Simulation summary

DFT (r2SCAN) run on alpha-AlF3 [R-3c], Nb on Al's site (remark: the spin is unsure) finished: local moment on the Nb atom (charge -1, in its PAW sphere) = 2.34 μB
DFT-LDA run on rutile TiO2 with 1 Zn for Ti and 2 interstitial H in 16 formula units, lowest arrangement found, stress-free, space group P-1, the ideal rutile cell's axes a ≤ b (remark: not checked against measurements; the rutile cell can't hold a distortion that may lower it; functionals disagree on whether it's polar; undoped rutile TiO2 comes out much too soft; includes local shifts around the defects) finished: ionic polarization from formal charges = 0.0 μC/cm²
rev-vdW-DF2 run on out-diffusion of oxygen at the (10-10) face of ruthenium, initial state: most stable site 2.15–4.3 Å deep, final state: most stable subsurface site down to 2.15 Å, moving atom: the most weakly adsorbed of 3 O per cell (4.3 nm⁻²), others remain adsorbed (remark: not checked against measurements; not the effective barrier, as the route passes a lower minimum that would trap the atom) finished: energy of the saddle point relative to the starting site (without zero-point energy) = 1.43 eV
r²SCAN on r²SCAN+rVV10 geometries run on bare monoclinic HfO2(-111), C atom (bonded to 2 O and C, and to O of the surface) of intact adsorbed EtCOOH, coverage 0.76 per nm² (remark: at best metastable, as a reacted form is lower; a bond of the surface opens) finished: Bader charge of C (ground state) = 1.57 e, Bader charge of C (with the core hole, counting its charge) = 0.45 e, adsorbate's gain of Bader electrons with the core hole (which overstates the charge transfer) = 0.70
DFT (r2SCAN) run on P at the Σ3 (112) coherent twin (symmetric tilt about [1-10]) in bcc W, with 1.36 solute atoms per square nanometre (remark: this method missed its lab check) finished: segregation energy from its most stable site in bulk W (negative if bound) (most stable site) = -0.73 eV
harmonic transition-state theory on r²SCAN+rVV10//rev-vdW-DF2 run on reaction Al(N(CH3)2)* → Al* + N(CH3)2* on Al/Rh-terminated RhAl(110) precovered with 5.9 P per nm², simulation cell of 1.01 nm² in the surface plane (remark: the same calculation in rev-vdW-DF2 missed its lab check on clean surfaces' barriers; the surface itself rearranges; the barrier may be too high, as the path starts above the reactants' lowest state) finished: log10 of the forward rate constant in s⁻¹ (200 °C) = -1.1, log10 of the forward rate constant in s⁻¹ (300 °C) = 1.5, log10 of the forward rate constant in s⁻¹ (400 °C) = 3.3, log10 of the backward rate constant in s⁻¹ (300 °C, per site at unit coverages) = 10.8
transition-state theory on PBEsol with r²SCAN+rVV10's prefactor run on lone P ad-atom on Pt(111) (remark: the same calculation in r2SCAN+rVV10 missed its lab check on barriers) finished: rate per path of hopping in the easiest direction (25 °C) = 7700 s⁻¹, rate per path of hopping in the easiest direction (100 °C) = 480000 s⁻¹, rate per path of hopping in the easiest direction (250 °C) = 5.3e+07 s⁻¹, rate per path of hopping in the easiest direction (400 °C) = 7.2e+08 s⁻¹
DFT (r2SCAN) run on amorphous GaZnO_x (Ga/Zn = 1/2), O atom (bonded to 1 Ga and 3 Zn; 3.34 Å from the defect) at interstitial H (charge +1; as a hydroxyl; nearest metals Zn at 2.5 Å, Ga at 2.5 Å, Zn at 2.6 Å, Zn at 2.9 Å and Zn at 3.1 Å) (remark: not checked against measurements; a learned potential made the glass; without the cell's charged background, about 0.2 eV higher per unit of positive charge; with the core hole its sign may differ) finished: initial-state O 1s binding-energy shift (relative to its element's mean in the defect-free film) = -0.32 eV, initial-state O 1s binding-energy shift (relative to the same atom without the defect) = 0.19 eV
HSE06+D3(BJ)//r²SCAN+rVV10 run on niobium cluster (n = 2) on a bare AlN(10-10) substrate, lowest-energy structure found, unreacted with the surface (remark: the same calculation in r2SCAN+rVV10 missed its lab check) finished: binding energy per atom against isolated adatoms (positive if bound) = 0.63 eV, energy to detach one atom as an isolated adatom = 1.26 eV, binding energy per atom against free atoms (positive if bound) = 4.46 eV
binary-encounter-Bethe (BEB) theory on G0W0 levels//ωB97X-D3(BJ) run on gaseous Sb(tBu)Cl2, name: (tert-butyl)dichloroantimony (remark: not checked against measurements) finished: total electron-impact ionization cross section at 70 eV = 23.1 Å², total electron-impact ionization cross section at 100 eV = 22.0 Å², total electron-impact ionization cross section at 200 eV = 16.9 Å², total electron-impact ionization cross section at 500 eV = 9.61 Å², total electron-impact ionization cross section at 1000 eV = 5.75 Å²
harmonic transition-state theory on optB88-vdW//rev-vdW-DF2 run on the reaction TiBr4* + SiI3* → TiBr3* + SiBrI3* on Si-terminated C49-TiSi2(021) (axes a < c < b) (remark: the same calculation in rev-vdW-DF2 missed its lab check on barriers; an adsorbed state has a lower form, perhaps behind a barrier; the surface itself rearranges; an adsorbate has partly split; close to its periodic image, so may depend on the cell's size; only an estimate, as no saddle converged; further bonds break past the saddle) finished: log10 of the forward rate constant in s⁻¹ (200 °C, per site at unit coverages) = 2.6, log10 of the forward rate constant in s⁻¹ (300 °C, per site at unit coverages) = 4.3, log10 of the forward rate constant in s⁻¹ (400 °C, per site at unit coverages) = 5.4
LAK on r²SCAN geometries run on amorphous mixed oxide of indium, gallium and zinc in the atomic proportions 2:3:1, In atom (bonded to 5 O; 3.53 Å from the defect) at an O vacancy holding two H (charge +2; as one H on metal and a hydroxyl; the missing O was bonded to 2 In and 1 Ga; nearest metals Ga at 1.8 Å, In at 2.1 Å, In at 2.5 Å, Ga at 2.9 Å and Zn at 3.1 Å) (remark: such values missed their lab check, which had only other elements; a learned potential made the glass) finished: quadrupole coupling C_Q of ¹¹⁵In = 306 MHz
r²SCAN on an unrelaxed geometry taken from a crystal run on gaseous Co(C17H23)2 (C17H23 has SMILES CC(C)(C)c1c[c-](C(C)(C)C)c2ccccc12), from the crystal with space group P21/c, 4 formula units per primitive cell finished: energy of the S = 3/2 state relative to the S = 1/2 state = 41 kJ/mol, energy of the S = 5/2 state relative to the S = 1/2 state = 357 kJ/mol
harmonic transition-state theory on optB88-vdW//rev-vdW-DF2 run on the reaction AlH(CH3)2* → Al(CH3)2* + H* on Al/Sc-terminated Al3Sc(111) precovered with 10.3 Sc per nm², 1.16 nm² cell (remark: the same calculation in rev-vdW-DF2 missed its lab check on clean surfaces' barriers; the program warned about an electronic state; it may split as it lands) finished: log10 of the forward rate constant in s⁻¹ (200 °C) = 12.7, log10 of the forward rate constant in s⁻¹ (300 °C) = 12.8, log10 of the forward rate constant in s⁻¹ (400 °C) = 13.0
DFT (r2SCAN) run on H-terminated Si(110) with an additional 3.2 H per nm², recoil ejection of SiH3 from the surface, T = 0 K, supercell area 1.25 nm², outward normal recoil of the whole SiH3 species, with its Si atom 0.91 Å deeper than the topmost atom and 1 Si–Si bond to the surface (remark: this method missed its lab check on differences between elements' cohesive energies) finished: frozen-atom removal energy (to take neutral SiH3 far away with every atom frozen) = 2.88 eV
r²SCAN+rVV10 on rev-vdW-DF2 geometries run on clean Au(111), ordered monolayer of the sulfonic acid C12H26O3S (R-SO3H → RSO3* + ½ H2, R = dodecyl) (remark: not checked against measurements; without the herringbone reconstruction; a small difference, which magnifies errors) finished: reaction energy per added molecule (on going from 3.43 to 3.92 per nm², negative if favourable) = -1.5 eV, reaction energy per added molecule (on going from 3.92 to 4.58 per nm², negative if favourable) = -2.0 eV
DFT (r2SCAN) run on amorphous In-Ga-Zn oxide (In:Ga:Zn = 3:2:1), O atom (neighbours Ga at 1.81 Å (which has 4 O), Zn at 1.94 Å (3 O), In at 2.09 Å (5 O); 2.86 Å from the defect) at an O vacancy (charge 0; the missing O was bonded to 1 Ga and 3 Zn; nearest metals Zn at 1.6 Å, Ga at 1.7 Å, Zn at 2.3 Å, Zn at 2.5 Å and In at 3.2 Å) (remark: not checked against measurements; a learned potential made the glass; with the core hole its sign may differ) finished: initial-state O 1s binding-energy shift (relative to its element's mean in the defect-free film) = 0.05 eV, initial-state O 1s binding-energy shift (relative to the same atom without the defect) = 0.36 eV
DFT (r2SCAN) run on amorphous GaZnO_x (Ga/Zn = 5/1), Ga atom (bonded to 4 O; 2.87 Å from the defect) at an O vacancy holding two H (charge +2; as one H on metal and a hydroxyl; the missing O was bonded to 2 Ga and 1 Zn; nearest metals Ga at 1.8 Å, Ga at 2.1 Å, Zn at 2.5 Å, Ga at 2.9 Å and Ga at 3.1 Å) (remark: not checked against measurements; a learned potential made the glass; without the cell's charged background, about 0.2 eV higher per unit of positive charge; with the core hole its sign may differ) finished: initial-state Ga 1s binding-energy shift (relative to its element's mean in the defect-free film) = 0.18 eV, initial-state Ga 1s binding-energy shift (relative to the same atom without the defect) = 0.15 eV
harmonic transition-state theory on r²SCAN+rVV10//rev-vdW-DF2 run on reaction CH3OH* → CH3* + OH* on Rh(111) precovered with 1.3 acac per nm², 1.57 nm² cell, acac: acetylacetonate (remark: the same calculation in rev-vdW-DF2 missed its lab check on clean surfaces' barriers; the slab's lower magnetic state isn't used) finished: log10 of the forward rate constant in s⁻¹ (200 °C) = -7.6, log10 of the forward rate constant in s⁻¹ (300 °C) = -4.0, log10 of the forward rate constant in s⁻¹ (400 °C) = -1.4, log10 of the backward rate constant in s⁻¹ (300 °C, per site at unit coverages) = -7.2, log10 of the reaction probability per collision from the gas (300 °C, if the layer doesn't block it) = -12.3
LAK on r²SCAN geometries run on amorphous In-Ga-Zn oxide (In:Ga:Zn = 2:1:2), Zn atom (bonded to 3 O and 1 H; to 4 O without the defect; 1.71 Å from the defect) at an O vacancy with one H 2.3 Å away (charge -1; as H on metal; the missing O was bonded to 2 In and 1 Zn; the metals nearest to the vacant site are In at 1.6 Å, In at 1.8 Å, Zn at 2.3 Å, Zn at 2.8 Å and Zn at 3.3 Å) (remark: such values missed their lab check; a learned potential made the glass; metals trap two of the electrons, and in HSE06 such forms are almost never as stable as charge +1) finished: quadrupole coupling C_Q of ⁶⁷Zn = 34.4 MHz
r²SCAN+rVV10 run on a 6-atom Zn cluster on a free monolayer of MoS2, with one top S in 16 missing, lowest heaped or upright form finished: shortest Zn-Zn distance within the cluster = 2.46 Å, shortest distance to a surface S atom = 2.42 Å, net Bader charge on the cluster = 1.30 e, net Hirshfeld spin moment on the cluster = 0.0 μB, adhesion energy against the free cluster frozen in this shape (positive if bound) = 5.23 eV
DFT (r2SCAN) run on cubic CaF2, Zn hopping between interstitial positions, path: the lowest for long-range travel, charge +2 (remark: not checked against measurements) finished: migration barrier = 2.07 eV
HSE06 (partly with r²SCAN force constants) + T-matrix and Boltzmann transport run on 4H-SiC, point defect Li_C, polytype 4H, site C(k), defect charge +1, Li off-site after relaxation, similar to interstitial + adjacent vacancy, free-carrier scattering excluded, 1E20 defects/cm3, temperature 300 K, relaxation-time approx. (remark: the same calculation in r2SCAN missed its lab check on dopants that give free carriers; the defect's scattering is probably a little low; from a small supercell, whose images affect the defect strongly) finished: phonon frequency (below which 50% of the heat is carried) = 2.4 THz, phonon mean free path (below which 50% of the heat is carried) = 2200 nm
PBEsol on HSE06 geometries run on alpha-quartz SiO2 [P3_221], Sn_Si–Zr_Si, charge +1, spin 1/2, about C1 symmetry, nucleus: Si with 4 O at 1.61 to 1.62 Å, 4.73 Å from the atom with the most spin finished: net spin on the atom (in its Voronoi cell) = 0.000 electrons
LAK ΔSCF on r²SCAN geometries run on amorphous Ta2O5 film with TiN(001) top and bottom electrodes, Ta atom (bonded to 6 O at 1.81 to 2.24 Å; 3.1 Å into the amorphous Ta2O5 from the electrode's outer plane) in a stack (remark: atoms' shifts narrowly missed their lab check; one small model of the interface; a final state screened by an electron from the metal, up to 1 eV under the poorly screened one; the oxide's binding energies are probably too high) finished: difference of the Ta 4f binding energy from that of gaseous TaF5 (the solid's counted from the Fermi level, and the gas's from the vacuum level) = -9.88 eV
r²SCAN+rVV10 run on RuCp2 adsorbed on zinc-blende ZnS(110), with one H2S for each top Zn, a third of them split into SH and H, 0.82 intact molecules per nm² (remark: not checked against measurements; the surface is metastable, as it has a lower form) finished: adsorption energy (negative if bound) = -0.72 eV
HISS run on regular Si atom (as a self-trapping site) near the interface of La-doped HfO2/SiO2 on Si(001), 1.6 Å into the amorphous SiO2 from interface 2, the first interface of SiO2 with HfO2, at a site bonded to 4 O, Fermi level at the VBM of Si (remark: one site in one model; not checked against measurements) finished: formation energy from the neutral site as built (charge 0) = 0.00 eV
PBEsol on r²SCAN geometries run on Pd2Si [P-62m], vacancy-assisted Be migration, substitutional on the Pd site, paired with V_Pd (remark: the same calculation in r2SCAN missed its lab check; the whole cell distorts, so it may depend on the cell's size) finished: activation energy of diffusion at a fixed vacancy concentration = 0.92 eV
a mean-field microkinetic model on rev-vdW-DF2 (worse than guessing on published processes) run on thermal ALD of CuAl2 on Al/Cu-terminated θ-CuAl2(101) from [Cu(Me-amd)]2, then Al(CH3)3, then H2, doses: 10 Pa for 2 s then 100 Pa for 10 s then 100 Pa for 10 s, with 5 s purges, Me-amd: N,N'-dimethylacetamidinate (remark: this model missed its lab check; growth from the precursor alone may be false; the precursor already loosens a ligand as it lands; the model has no sink for the precursor's carbon, so any that stays limits growth; saturation is unsure, as dense layers rebuild the surface; self-limited growth, off the film's composition, with solid C favoured; the amount may depend on the film's assumed reach) finished: net Al growth per cycle (300 °C) = 0.69 atoms/nm², net Cu growth per cycle (300 °C) = 1.6 atoms/nm²
DFT (r2SCAN) run on TaC [Fm-3m], freestanding (111) thin film (t = 0.64 nm), thickness 5 atomic layers, two Ta-terminated surfaces, T = 300 K, I ∥ [1-21] (remark: not checked against measurements) finished: ballistic conductance per width (Fermi level shifted by -0.2 eV) = 8.22 G₀/nm, ballistic conductance per width (Fermi level shifted by -0.1 eV) = 7.16 G₀/nm, ballistic conductance per width (Fermi level shifted by +0.1 eV) = 6.23 G₀/nm, ballistic conductance per width (Fermi level shifted by +0.2 eV) = 5.94 G₀/nm
PBEsol on HSE06 geometries run on beta-Si3N4 [P63/m], Sc on Si's site, charge 0, spin 1/2, about Cs symmetry, nucleus: Si with 4 N at 1.71 to 1.74 Å, 1.74 Å from the atom with the most spin, the lower in isotropic coupling's size of 2 such finished: net spin on the atom (in its Voronoi cell) = 0.004 electrons
DFT (r2SCAN) run on O vacancy capturing one H in amorphous In-W-O (In:W = 5:1), H attached to In (1.88 Å) and a second In (1.97 Å), 2.42 Å from the closest O, charge state q = +1 (remark: a learned potential made the glass; this method's wavenumbers just missed their lab check) finished: highest harmonic wavenumber of H = 1378 cm-1, Bader charge of H = -0.43 e